orthorhombic V(AsO₄)F [Pna2₁] was studied in r2SCAN+U+rVV10, where its average volume per atom equals 15.3 A^3/atom.

Within DFT-r2SCAN, an orthorhombic MgZn₂Se₃(132) slab [Imm2] is found to have a surface formation energy of 0.46 J m-2.